Simulation summary

We ran DFT (r2SCAN) on Li₂Ta₂SeTe₃ in No. 156 (at 2 GPa) and found that its hole mass (harmonic mean over directions) is 0.709 m_e.
We ran hybrid DFT (HSE06) on Mg₂YSbO₆ in No. 146 (remark: doubtful) and found that its hole mass (harmonic mean over directions) is 3.350 m_e.
When wurtzite aluminum nitride in No. 186 (+3.38% shear strain between [11-20] and [1-100]) is calculated with DFT (PBEsol), the hole mass (harmonic mean over directions) is 0.692 m_e, the energy relative to the unstrained cell is 4.479 meV/atom and the shear stress is 4.036 GPa.
When Pb3Cd2Se5 in R-3m is calculated with optPBE-vdW, the hole mass (harmonic mean over directions) is 0.282 m_e.
When GeBi₂Te₄ in No. 166 is calculated with DFT (LDA), the hole mass (harmonic mean over directions) is 0.166 m_e.
When InSbSe in No. 8 is calculated with r2SCAN+rVV10, the hole mass (harmonic mean over directions) is 0.577 m_e.
We ran DFT (r2SCAN) on SrSbS₄ in No. 2 and found that its hole mass (harmonic mean over directions) is 0.998 m_e.
We ran DFT (r2SCAN) on MgCd2SSe2 in Cmc21 and found that its hole mass (harmonic mean over directions) is 0.475 m_e.
When C₆H₄BrNO₃ in No. 14 is calculated with r2SCAN+rVV10, the hole mass (harmonic mean over directions) is 1.331 m_e.
We ran TASK on InSbS3 in P3m1 (on the lattice of InSbSe3) and found that its hole mass (harmonic mean over directions) is 0.858 m_e.
We ran DFT (r2SCAN) on Sr₂In₂O₂S₃ in No. 12 (remark: doubtful) and found that its hole mass (harmonic mean over directions) is 1.651 m_e.
When InAl₅As₃P₃ in No. 156 (-0.75% uniaxial strain along [11-20]) is calculated with DFT (PBEsol), the hole mass (harmonic mean over directions) is 0.282 m_e, the energy relative to the unstrained cell is 0.432 meV/atom and the uniaxial stress, positive in tension is -0.808 GPa.
We ran DFT (PBEsol) on Ga₅Al₃P₈ in No. 38 and found that its hole mass (harmonic mean over directions) is 0.258 m_e.
We ran rVV10 on C₆H₁₂O₆Re₂S₂ in No. 2 (remark: doubtful) and found that its hole mass (harmonic mean over directions) is 4.020 m_e.
When H₃Se₂ in No. 1 (at 1 GPa) is calculated with r2SCAN+D3(BJ) (remark: doubtful), the hole mass (harmonic mean over directions) is 1.087 m_e.
When GaAlAs2 in P-4m2 (+5.4% shear strain between [100] and [001]) is calculated with AM05, the hole mass (harmonic mean over directions) is 0.156 m_e, the energy relative to the unstrained cell is 11.06 meV/atom and the shear stress is 2.864 GPa.
We ran TASK on Ba₃SSe₂ in No. 71 (+4.5% shear strain between [001] and [100]) and found that its hole mass (harmonic mean over directions) is 0.624 m_e.
When Na₆PNbS₈ in No. 115 is calculated with DFT (PBEsol) (remark: doubtful), the hole mass (harmonic mean over directions) is 7.497 m_e.
When C₁₈H₁₆O₄S₂ in No. 14 is calculated with DFT (LDA), the hole mass (harmonic mean over directions) is 2.691 m_e.
We ran r2SCAN+D3(BJ) on C₆H₁₁AuCl₂S₃ in No. 19 (remark: doubtful: the cell isn't fully relaxed) and found that its hole mass (harmonic mean over directions) is 4.833 m_e.
We ran DFT (PBEsol) on AuPF₆ in No. 15 (remark: doubtful) and found that its hole mass (harmonic mean over directions) is 5.349 m_e.
We ran r2SCAN+rVV10 on PtSeO₄ in No. 63 (at 2.5 GPa) (remark: doubtful) and found that its hole mass (harmonic mean over directions) is 2.135 m_e.
When TlC₄O₂F₂ in No. 2 (+1.5% uniaxial strain along [010]) is calculated with DFT (r2SCAN) (remark: doubtful), the hole mass (harmonic mean over directions) is 2.778 m_e.
We ran DFT (LDA) on Al2SiO5 in Cmcm and found that its hole mass (harmonic mean over directions) is 2.091 m_e.